| Crystal | Method | Stretched Si–Si distance of the dissociating bond in the transition state [angstrom] | Transition-state imaginary-mode wavenumber with immobile slab atoms, sign dropped [cm-1] | net charge on the adsorbate at the saddle point (Bader partitioning) [e] | ZPVE correction to the forward barrier height [eV] |
|---|---|---|---|---|---|
| reaction Si2H6* → 2 SiH3* on Ni/Si-terminated NiSi(010) (axes b < a < c) | rev-vdW-DF2 | 3.28 | 122 | 0.11 | -0.02 |